| compound | symmetry | case | theory | remark | formation energy [eV/atom] |
|---|---|---|---|---|---|
| CrGe2F6 | P-1 | sheet, 1 layer | r²SCAN+rVV10 | - | -2.33 |
| Ti₂GeO₆ | C2/c | - | GGA-PBEsol | - | -2.56 |
| Zr₃As₂ | Pnma | - | GGA-PBEsol | - | -1.13 |
| TaMoRuCo5 | Amm2 | - | HSE | - | 0.33 |
| Ag₈CuSn₂ | C2/m | - | WC | doubtful: it includes the strain energy of another functional's geometry | 0.01 |
| CrAl₁₂ | Im3̄ | - | HSE | doubtful: it includes the strain energy of another functional's geometry | 0.01 |
| MgZn₃Pt₆Si₂ | R3m | - | LDA | doubtful: it includes the strain energy of another functional's geometry | -0.52 |
| ScNbO₄ | C2/m | - | LDA | doubtful: it includes the strain energy of another functional's geometry | -3.36 |
| Cs2BaSn2S4 | C2/m | - | r²SCAN+SOC | doubtful: it includes the strain energy of another functional's geometry | -1.28 |
| ordered Hf₀.₇₅Zr₁.₂₅O | Imm2 | - | r²SCAN | - | -1.88 |
| orthorhombic MnCoGe | - | - | r²SCAN | - | -0.26 |
| Sr3Ni3Ga4 | R3m | - | GGA-PBEsol | - | -0.45 |